Compound  Space group  System  Method  Remark  dNN(Al–O) at q = +3 [angstrom]  dNN(Al–O) at q = +1 [angstrom]
alpha-quartz GeO2  P3121  interstitial Al  HSE06  this charge state isn't settled  1.83  1.68